With r2SCAN with HSE06 band edges, we obtain for $\mathrm{H_{i}}$ in diindium trioxide (Pbcn) a (0/+) CTL above the VBM of 2.46 eV and a (0/+) CTL below the CBM of 0.01 eV. With r2SCAN+U, we obtain for the (10$\bar{1}$) Ca$_2$CrNbO$_6$ surface (P2$_1$/c) (outermost layer 2 O, subsurface O) a magnetic moment within the atomic spheres of the uppermost Cr atoms of 2.22 Bohr magnetons. With HSE06, we obtain for the (100) surface of HgCdS2 (Pna21) (ending in HgCdS2 over HgCdS2, from the bulk band edges) an ionisation energy of 6.3 eV. With r2SCAN+rVV10, we obtain for the (100) Ag$_3$TaTe$_4$ surface (P$\bar{4}$3m) (outermost layer a half-occupied layer of Ag, subsurface 2 Te) a displacement of surface silver atoms away from the middle of the slab of -0.29 Å. With r2SCAN with HSE06 band edges, we obtain for $\mathrm{Si_{N}}$ in Hf$_2$N$_2$S (P$\bar{3}$m1) (growth conditions most conducive to defect formation) (remark: further charges may be stable) a formation energy at the VBM for charge state +3 of 1.61 eV, a formation energy at the VBM for charge state +2 of 2.74 eV, a formation energy at the VBM for charge state +1 of 3.91 eV, a formation energy at the VBM for charge state 0 of 5.35 eV and a formation energy at the VBM for charge state -1 of 6.94 eV. Calculations on $\mathrm{Se_{As}}$ in anti-bixbyite trimagnesium diarsenide (position 24d, fractional coordinates 0.27, 0, 0.25, growth limit with the lowest E$_{form}$ for this defect) with r2SCAN with HSE06 band edges yield a ΔH$_f$ (E$_F$ = E$_{VBM}$ + E$_g$/2) of -0.12 eV. Calculations on a neutral Zn vacancy in Mg14CdZnO16 (P4/mmm) (Zn-rich) with r2SCAN yield a formation energy of the unrelaxed defect of 6.23 eV. Calculations on the (103) CaRu$_2$Ge$_2$ surface (I4/mmm) (outermost layer Ru, subsurface Ge) with r2SCAN yield a surface energy γ of 1.4 J m-2.